Task: estimate the r²SCAN result for Hf2ZrRu3Fe3Si3 (Imm2).
Answer: E_f -0.5 eV atom⁻¹

Task: estimate the r²SCAN result for ZnIn2S2Se2 (P1) (P = 6 GPa).
Answer: theoretical bandgap 1.8 eV